HSE06 predicts that Sn3Si6C [Imm2, orthorhombic] has a bulk modulus of 84 GPa.
PET-OMAD-S (machine-learned potential) gives Cd5S2Te3 [I-4m2] a bulk modulus of 47 GPa.
PBEsol gives TiAgGa [P4/nmm] a bulk modulus of 121 GPa.
PBEsol gives TaMoW2 [P2/m, monoclinic] a bulk modulus of 285 GPa.
PBEsol predicts that Al2CO [R-3m, rhombohedral] has a bulk modulus of 195 GPa.
rVV10 predicts that NbPtS3Se [P3m1] has a bulk modulus of 49 GPa.
HSE06 predicts that AgCuIn [I4mm, tetragonal] has a bulk modulus of 84 GPa.
PET-MAD-S 1.6 (machine-learned potential) predicts that Cd2Zn3Al [R-3m, rhombohedral] has a bulk modulus of 71 GPa.
PBEsol gives CdMg4SSe4 [I-4m2] a bulk modulus of 50 GPa.
PBEsol predicts that Ga8N5P3 [P3m1, trigonal] has a bulk modulus of 125 GPa.
PET-OMat-S (machine-learned potential) predicts that Ni5GeGa [P4/mmm, tetragonal] has a bulk modulus of 158 GPa.
SevenNet-l3i5 (machine-learned potential) gives Ba2Mg4P2SbAs [I4mm] a bulk modulus of 36 GPa.
PBEsol gives SnTiSi2O7 [C2, monoclinic] a bulk modulus of 133 GPa.
PBEsol predicts that Ga4In2PSb5 [P3m1, trigonal] has a bulk modulus of 49 GPa.
HSE06 gives BaSrZrPdO6 [F-43m] a bulk modulus of 174 GPa.
r2SCAN+D3(BJ) gives CuAgS4O10 [P-1, triclinic] (remark: doubtful: it relaxed to a cell whose proportions differ from the given one's by over 8%) a bulk modulus of 17 GPa.
HSE06 gives InGeSb [P63mc] a bulk modulus of 33 GPa.
PET-OMAD-S (machine-learned potential) gives In3Ga3Al2Sb8 [R3m, rhombohedral] a bulk modulus of 45 GPa.
r2SCAN predicts that BaMg6In2 [P4/mmm, tetragonal] has a bulk modulus of 38 GPa.
PBEsol predicts that Cr2Ni3AuPd2 [Fmmm, orthorhombic] has a bulk modulus of 196 GPa.
PBEsol predicts that CaIn2S3O [Cm, monoclinic] has a bulk modulus of 58 GPa.
HSE06 gives SrMgMnPt2 [I-4m2, tetragonal] (remark: not the ground state) a bulk modulus of 77 GPa.
PET-OMat-S (machine-learned potential) predicts that RhNiCuGa [F-43m, cubic] has a bulk modulus of 179 GPa.
Hartree-Fock gives SrCaTi2SnO8 [Cm] (remark: doubtful: the cell is unstable against strain in DFT) a bulk modulus of 141 GPa.
SevenNet-0 (machine-learned potential) predicts that Ni3Ag [Pm-3m] has a bulk modulus of 159 GPa.
PBEsol predicts that Mg2AgAlS4 [I-42m, tetragonal] has a bulk modulus of 65 GPa.
PET-OMAD-S+D3(BJ) (machine-learned potential) predicts that CsYCdBr6 [P312, trigonal] (remark: doubtful: it relaxed to a cell whose proportions differ from the given one's by over 8%) has a bulk modulus of 15 GPa.
HISS predicts that Ru2CoAl3 [Cmmm, orthorhombic] has a bulk modulus of 224 GPa.
vdW-DF2 predicts that In2Al2AsSb3 [Pmm2, orthorhombic] has a bulk modulus of 36 GPa.
LDA gives LiNbPtCd [F-43m, cubic] a bulk modulus of 176 GPa.
HISS gives Pd2Ag2Zn [I4/mmm, tetragonal] a bulk modulus of 118 GPa.
PBEsol predicts that BiAuTe2 [R-3m, rhombohedral] has a bulk modulus of 34 GPa.